[PBE] orthorhombic HInO₂ (100) (Pmn2₁), thickness t = 6.6 Å (remark: doubtful: it includes the strain energy of another functional's geometry): surface energy = 1.0 J/m²
[PBEsol] hexagonal NbMoN₂ (112̄0) (P6̄m2), thickness t = 5.9 Å: surface energy = 2.0 J/m²
[TPSS] trigonal GaBN₂ (P3m1), neutral B_{Ga}, 36-atom supercell, referenced to the pure elements (remark: doubtful: it includes the strain energy of another functional's geometry): defect formation energy = -1.9 eV
[PBE+D3(BJ)] rhombohedral Mg₂SiSe₆S (R3), 2D slab, N = 3 layers: cleavage energy = 0.4 J/m²
[HSE06@PBE] K2PdCl6 (Fm-3m), (111) surface, 5.7 Å film: calculated band gap = 2.7 eV
[PBEsol] tetragonal LaRhGe₃ (I4mm): volume = 19 Å³ per atom
[GFN1-xTB (tight binding)] cubic ordered Si₀.₃₇₅Ge₀.₆₂₅ (P4̄3m): calculated widest gap near the Fermi level = 0.248 eV, calculated gap between filled and empty levels = 0.248 eV
[r2SCAN] orthorhombic ordered Ta₀.₅Nb₀.₅MoAl₆ (Pmmm), neutral v_{Al} (site 2 of 6), 32-atom supercell: density of states within about 0.4 eV of the Fermi level = 0.275 states/eV per atom